DFT results

GeSe2 (Fdd2, orthorhombic), p-type conduction
functional: r²SCAN + spin-orbit coupling
remark: The holes are so heavy that they may hop rather than move in bands, which the calculation assumes
S (600 K, doping 1e+18 cm⁻³): 790 μV/K
S (600 K, doping 1e+19 cm⁻³): 592 μV/K
S (600 K, doping 1e+20 cm⁻³): 394 μV/K
S (600 K, doping 1e+21 cm⁻³): 197 μV/K

Co5SbO8 (C2/c, monoclinic)
functional: r²SCAN+U
F_vib(50 K): 65 meV atom⁻¹
F_vib(100 K): 64 meV atom⁻¹
F_vib(200 K): 56 meV atom⁻¹
F_vib(298 K): 40 meV atom⁻¹
F_vib(600 K): -44 meV atom⁻¹
F_vib(1000 K): -211 meV atom⁻¹

francium thallium fluoride Fr2TlF3 (Cmcm, orthorhombic)
functional: r²SCAN
mean force-constant self-term for Fr: 33 N/m
mean force-constant self-term for Tl: 67 N/m
mean force-constant self-term for F: 30 N/m

cesium sodium selenide CsNaSe (P4/nmm, tetragonal)
functional: r²SCAN+rVV10
computed band gap: 2.72 eV